First-principles data

Hf3TeS2H3Br3 in Cm, No. 8
functional: rVV10
formation energy: -1.20 eV/atom

Cs2SrZn2Se2S2 in C2/m, No. 12
functional: PBEsol
formation energy: -1.26 eV/atom

In5N3As2 in C2, No. 5
functional: r2SCAN+SOC
formation energy: -0.09 eV/atom

CaMgGe in F-43m, No. 216
functional: r2SCAN
formation energy: -0.58 eV/atom